Computed values

cubic Ba1 Nb1 O6 Pb1 Ta1 (F-43m, cubic) / PBEsol / bulk modulus: 194 GPa
triclinic C24H10F24N10Rh2 (P-1, triclinic), at p = 0.5 GPa / LDA / calculated smallest direct gap: 2.291 eV
monoclinic Cu6 Ni1 (C2/m, monoclinic), under uniaxial strain of -1.5% in the [010] direction / r2SCAN / volume: 11.2 Å³ per atom
tetragonal C1 Te2 (P4_2/mnm, tetragonal) / r2SCAN+D3(BJ) / calculated band gap: 0.89 eV
tetragonal Ag2 Al1 B1 Se4 (I-4, tetragonal) / SevenNet-l3i5 (machine-learned potential) / volume: 22.5 Å³ per atom
trigonal Fe2 Pt7 (P-31m, trigonal) / MACE-MPA-0 (machine-learned potential) / lowest optical phonon at the zone centre (negative if imaginary): 60.69 cm⁻¹
Sr2Cu2Al (R-3m), +2.4% biaxial strain in the (0001) plane / OFR2 / density of states within about 0.2 eV of the Fermi level: 0.687 states/eV per atom
hexagonal-diamond Ge (P6_3/mmc, hexagonal), sheared by +1.5% between the [0001] and [1-100] axes / GFN1-xTB (tight binding) / energy relative to the unstrained cell: 0.463 meV/atom / shear stress: 0.402 GPa
orthorhombic As1 Nb1 V2 (Cmcm, orthorhombic) / PET-MAD-S 1.6 (machine-learned potential) / volume: 15.0 Å³ per atom
trigonal As1 Ga3 In3 P5 (P3m1, trigonal), under uniaxial strain of -2% in the [1-100] direction / r2SCAN / mean transverse strain: 0.501 %
tetragonal Bi1 Mn1 Rb1 (P4/nmm, tetragonal) / LDA / calculated smallest direct gap: 0.451 eV
monoclinic Cl1 Ge2 H4 I1 K2 (Pm, monoclinic) / HSE06 (remark: doubtful) / mean electron effective mass: 0.39 electron masses
monoclinic Cd1 Cu2 Hg1 Mg4 Se8 (Pm, monoclinic) / r2SCAN / volume: 25.3 Å³ per atom
Ga7AlTe8 (P3m1) / rVV10 (remark: without LO-TO splitting) / highest zone-center phonon frequency: 367 cm⁻¹
rhombohedral Cu1 F6 Tc1 (R-3, rhombohedral), cell parameters taken from TcAgF6 / SCAN+rVV10 (remark: doubtful: the average over energy may be far from the value at the Fermi level itself, and can even change the other way) / density of states within about 0.2 eV of the Fermi level: 1.741 states/eV per atom
orthorhombic Al2 Ga1 In1 Sb4 (P222, orthorhombic) / HSE06 / calculated band gap: 0.00 eV